Calculated properties

HSE06+D3(BJ)//r2SCAN+rVV10 run on zinc cluster (n = 6) on a monolayer MoSe2 support, unreacted with the surface (remark: the same calculation in r2SCAN+rVV10 missed its lab check; a larger cell may hold a lower, longer shape) finished: E(heaped or upright) − E(flat-lying) = 0.45 eV